Crystal	Space group	System	Theory	Remark	Result
Zn2GeSiN4	P21, No. 4	conduction-band electrons	HSE06 with spin–orbit coupling	-	thermoelectric power (TEP) at 600 K with doping of 1e+18 per cubic centimetre -422 μV/K; thermoelectric power (TEP) at 600 K with doping of 1e+19 per cubic centimetre -230 μV/K; thermoelectric power (TEP) at 600 K with doping of 1e+20 per cubic centimetre -80 μV/K
cesium trifluoromethoxide	P21/c, No. 14	conduction-band electrons	HSE06 with spin–orbit coupling	-	thermoelectric power (TEP) at 600 K with doping of 1e+18 per cubic centimetre -504 μV/K; thermoelectric power (TEP) at 600 K with doping of 1e+19 per cubic centimetre -308 μV/K; thermoelectric power (TEP) at 600 K with doping of 1e+20 per cubic centimetre -132 μV/K
ScInSe2	R3m, No. 160	holes	r2SCAN with spin–orbit coupling	The undoped crystal's own electrons and holes change the coefficient by 10 μV/K or more up to 10¹⁹ per cm³ at 300 K, up to 10¹⁹ at 600 K and up to 10²⁰ at 900 K, and the second set's often at heavier doping and lower temperature too. Those values, of which some even have their sign reversed, hang on the gap, and on giving electrons and holes the same relaxation time. r2SCAN usually makes a gap too narrow. HSE06 gives these bands a gap of 0.36 eV	thermoelectric power (TEP) at 600 K with doping of 1e+18 per cubic centimetre -3 μV/K; thermoelectric power (TEP) at 600 K with doping of 1e+19 per cubic centimetre 46 μV/K; thermoelectric power (TEP) at 600 K with doping of 1e+20 per cubic centimetre 78 μV/K
spinel CdIn2O4	Fd-3m	electrons	HSE06 with spin–orbit coupling	-	thermoelectric power (TEP) at 600 K with doping of 1e+18 per cubic centimetre -393 μV/K; thermoelectric power (TEP) at 600 K with doping of 1e+19 per cubic centimetre -204 μV/K; thermoelectric power (TEP) at 600 K with doping of 1e+20 per cubic centimetre -66 μV/K
Y3Pd2Si3	Cmcm, No. 63	conduction-band electrons	HSE06 with spin–orbit coupling	-	thermoelectric power (TEP) at 600 K with doping of 1e+18 per cubic centimetre 6 μV/K; thermoelectric power (TEP) at 600 K with doping of 1e+19 per cubic centimetre 6 μV/K; thermoelectric power (TEP) at 600 K with doping of 1e+20 per cubic centimetre 6 μV/K; thermoelectric power (TEP) at 600 K with doping of 1e+21 per cubic centimetre 6 μV/K
Ta4Ir5Sb5	I-4, No. 82	conduction-band electrons	r2SCAN with spin–orbit coupling	The undoped crystal's own electrons and holes change the coefficient by 10 μV/K or more up to 10¹⁸ per cm³ at 900 K, and the second set's often at heavier doping and lower temperature too. Those values hang on the gap, and on giving electrons and holes the same relaxation time. HSE06 gives these bands a gap of 1.53 eV	thermoelectric power (TEP) at 600 K with doping of 1e+18 per cubic centimetre -606 μV/K; thermoelectric power (TEP) at 600 K with doping of 1e+19 per cubic centimetre -409 μV/K; thermoelectric power (TEP) at 600 K with doping of 1e+20 per cubic centimetre -219 μV/K; thermoelectric power (TEP) at 600 K with doping of 1e+21 per cubic centimetre -60 μV/K
Sr2SnO2Se2	C2/m, No. 12	conduction-band electrons	r2SCAN with spin–orbit coupling	-	thermoelectric power (TEP) at 600 K with doping of 1e+18 per cubic centimetre -718 μV/K; thermoelectric power (TEP) at 600 K with doping of 1e+19 per cubic centimetre -520 μV/K; thermoelectric power (TEP) at 600 K with doping of 1e+20 per cubic centimetre -324 μV/K; thermoelectric power (TEP) at 600 K with doping of 1e+21 per cubic centimetre -140 μV/K
Te2SO7	Pmn21	holes	HSE06 with spin–orbit coupling	-	thermoelectric power (TEP) at 600 K with doping of 1e+18 per cubic centimetre 690 μV/K; thermoelectric power (TEP) at 600 K with doping of 1e+19 per cubic centimetre 492 μV/K; thermoelectric power (TEP) at 600 K with doping of 1e+20 per cubic centimetre 295 μV/K; thermoelectric power (TEP) at 600 K with doping of 1e+21 per cubic centimetre 109 μV/K
BaTiTeO6	P312	electrons	HSE06 with spin–orbit coupling	-	thermoelectric power (TEP) at 600 K with doping of 1e+18 per cubic centimetre -595 μV/K; thermoelectric power (TEP) at 600 K with doping of 1e+19 per cubic centimetre -398 μV/K; thermoelectric power (TEP) at 600 K with doping of 1e+20 per cubic centimetre -211 μV/K; thermoelectric power (TEP) at 600 K with doping of 1e+21 per cubic centimetre -65 μV/K
Zn3BeS4	R3m, No. 160	holes	HSE06 with spin–orbit coupling	-	thermoelectric power (TEP) at 600 K with doping of 1e+18 per cubic centimetre 630 μV/K; thermoelectric power (TEP) at 600 K with doping of 1e+19 per cubic centimetre 433 μV/K; thermoelectric power (TEP) at 600 K with doping of 1e+20 per cubic centimetre 242 μV/K; thermoelectric power (TEP) at 600 K with doping of 1e+21 per cubic centimetre 99 μV/K
GaNbO4	Pnc2	electrons	HSE06 with spin–orbit coupling	-	thermoelectric power (TEP) at 600 K with doping of 1e+18 per cubic centimetre -842 μV/K; thermoelectric power (TEP) at 600 K with doping of 1e+19 per cubic centimetre -644 μV/K; thermoelectric power (TEP) at 600 K with doping of 1e+20 per cubic centimetre -446 μV/K; thermoelectric power (TEP) at 600 K with doping of 1e+21 per cubic centimetre -249 μV/K
zinc germanium nitride	I-42d, No. 122	holes	HSE06 with spin–orbit coupling	-	thermoelectric power (TEP) at 600 K with doping of 1e+18 per cubic centimetre 696 μV/K; thermoelectric power (TEP) at 600 K with doping of 1e+19 per cubic centimetre 498 μV/K; thermoelectric power (TEP) at 600 K with doping of 1e+20 per cubic centimetre 310 μV/K; thermoelectric power (TEP) at 600 K with doping of 1e+21 per cubic centimetre 154 μV/K
ordered W0.5Mo0.5S2	Cmm2, No. 35	conduction-band electrons	r2SCAN with spin–orbit coupling	The undoped crystal's own electrons and holes change the coefficient by 10 μV/K or more up to 10¹⁸ per cm³ at 900 K, and the second set's often at heavier doping and lower temperature too. Those values hang on the gap, and on giving electrons and holes the same relaxation time. r2SCAN usually makes a gap too narrow. HSE06 gives these bands a gap of 1.49 eV	thermoelectric power (TEP) at 600 K with doping of 1e+18 per cubic centimetre -687 μV/K; thermoelectric power (TEP) at 600 K with doping of 1e+19 per cubic centimetre -490 μV/K; thermoelectric power (TEP) at 600 K with doping of 1e+20 per cubic centimetre -300 μV/K; thermoelectric power (TEP) at 600 K with doping of 1e+21 per cubic centimetre -136 μV/K
tellurium-I	-	conduction-band electrons	r2SCAN with spin–orbit coupling	The undoped crystal's own electrons and holes change the coefficient by 10 μV/K or more up to 10¹⁹ per cm³ at 600 K and up to 10²⁰ at 900 K, and the second set's often at heavier doping and lower temperature too. Those values, of which some even have their sign reversed, hang on the gap, and on giving electrons and holes the same relaxation time. r2SCAN usually makes a gap too narrow. HSE06 gives these bands a gap of 0.37 eV	thermoelectric power (TEP) at 600 K with doping of 1e+18 per cubic centimetre -74 μV/K; thermoelectric power (TEP) at 600 K with doping of 1e+19 per cubic centimetre -240 μV/K; thermoelectric power (TEP) at 600 K with doping of 1e+20 per cubic centimetre -201 μV/K; thermoelectric power (TEP) at 600 K with doping of 1e+21 per cubic centimetre -135 μV/K
LaSb5O12	R-3m, No. 166	conduction-band electrons	HSE06 with spin–orbit coupling	-	thermoelectric power (TEP) at 600 K with doping of 1e+18 per cubic centimetre -731 μV/K; thermoelectric power (TEP) at 600 K with doping of 1e+19 per cubic centimetre -533 μV/K; thermoelectric power (TEP) at 600 K with doping of 1e+20 per cubic centimetre -335 μV/K; thermoelectric power (TEP) at 600 K with doping of 1e+21 per cubic centimetre -138 μV/K
Rb3CuO2	P21/c	holes	r2SCAN with spin–orbit coupling	The undoped crystal's own electrons and holes change the coefficient by 10 μV/K or more up to 10¹⁸ per cm³ at 900 K, and the second set's often at heavier doping and lower temperature too. Those values hang on the gap, and on giving electrons and holes the same relaxation time. r2SCAN usually makes a gap too narrow. HSE06 gives these bands a gap of 3.05 eV; The holes are so heavy that they may hop rather than move in bands, which the calculation assumes	thermoelectric power (TEP) at 600 K with doping of 1e+18 per cubic centimetre 849 μV/K; thermoelectric power (TEP) at 600 K with doping of 1e+19 per cubic centimetre 651 μV/K; thermoelectric power (TEP) at 600 K with doping of 1e+20 per cubic centimetre 452 μV/K; thermoelectric power (TEP) at 600 K with doping of 1e+21 per cubic centimetre 254 μV/K
zircon-type ScVO4	I41/amd	electrons	r2SCAN with spin–orbit coupling	-	thermoelectric power (TEP) at 600 K with doping of 1e+18 per cubic centimetre -601 μV/K; thermoelectric power (TEP) at 600 K with doping of 1e+19 per cubic centimetre -403 μV/K; thermoelectric power (TEP) at 600 K with doping of 1e+20 per cubic centimetre -213 μV/K; thermoelectric power (TEP) at 600 K with doping of 1e+21 per cubic centimetre -70 μV/K
zirconyl fluoride	Pca21, No. 29	holes	r2SCAN with spin–orbit coupling	-	thermoelectric power (TEP) at 600 K with doping of 1e+18 per cubic centimetre 745 μV/K; thermoelectric power (TEP) at 600 K with doping of 1e+19 per cubic centimetre 547 μV/K; thermoelectric power (TEP) at 600 K with doping of 1e+20 per cubic centimetre 350 μV/K; thermoelectric power (TEP) at 600 K with doping of 1e+21 per cubic centimetre 166 μV/K
Hg2P2O7·2H2O	P-1, No. 2	holes	r2SCAN with spin–orbit coupling	The holes are so heavy that they may hop rather than move in bands, which the calculation assumes	thermoelectric power (TEP) at 600 K with doping of 1e+18 per cubic centimetre 771 μV/K; thermoelectric power (TEP) at 600 K with doping of 1e+19 per cubic centimetre 573 μV/K; thermoelectric power (TEP) at 600 K with doping of 1e+20 per cubic centimetre 374 μV/K; thermoelectric power (TEP) at 600 K with doping of 1e+21 per cubic centimetre 169 μV/K
matlockite-type strontium fluorochloride	P4/nmm, No. 129	holes	HSE06 with spin–orbit coupling	-	thermoelectric power (TEP) at 600 K with doping of 1e+18 per cubic centimetre 824 μV/K; thermoelectric power (TEP) at 600 K with doping of 1e+19 per cubic centimetre 625 μV/K; thermoelectric power (TEP) at 600 K with doping of 1e+20 per cubic centimetre 428 μV/K; thermoelectric power (TEP) at 600 K with doping of 1e+21 per cubic centimetre 240 μV/K
Zr3SnO8	P-43m	holes	HSE06 with spin–orbit coupling	-	thermoelectric power (TEP) at 600 K with doping of 1e+18 per cubic centimetre 882 μV/K; thermoelectric power (TEP) at 600 K with doping of 1e+19 per cubic centimetre 684 μV/K; thermoelectric power (TEP) at 600 K with doping of 1e+20 per cubic centimetre 485 μV/K; thermoelectric power (TEP) at 600 K with doping of 1e+21 per cubic centimetre 286 μV/K
Bi2MgTe4	R-3m, No. 166	holes	HSE06 with spin–orbit coupling	-	thermoelectric power (TEP) at 600 K with doping of 1e+18 per cubic centimetre 75 μV/K; thermoelectric power (TEP) at 600 K with doping of 1e+19 per cubic centimetre 325 μV/K; thermoelectric power (TEP) at 600 K with doping of 1e+20 per cubic centimetre 174 μV/K; thermoelectric power (TEP) at 600 K with doping of 1e+21 per cubic centimetre 110 μV/K
SrLaMgNbO6	I-4	holes	HSE06 with spin–orbit coupling	-	thermoelectric power (TEP) at 600 K with doping of 1e+18 per cubic centimetre 815 μV/K; thermoelectric power (TEP) at 600 K with doping of 1e+19 per cubic centimetre 617 μV/K; thermoelectric power (TEP) at 600 K with doping of 1e+20 per cubic centimetre 419 μV/K; thermoelectric power (TEP) at 600 K with doping of 1e+21 per cubic centimetre 226 μV/K
CaTiGeO5	C2/c, No. 15	holes	HSE06 with spin–orbit coupling	-	thermoelectric power (TEP) at 600 K with doping of 1e+18 per cubic centimetre 808 μV/K; thermoelectric power (TEP) at 600 K with doping of 1e+19 per cubic centimetre 610 μV/K; thermoelectric power (TEP) at 600 K with doping of 1e+20 per cubic centimetre 412 μV/K; thermoelectric power (TEP) at 600 K with doping of 1e+21 per cubic centimetre 215 μV/K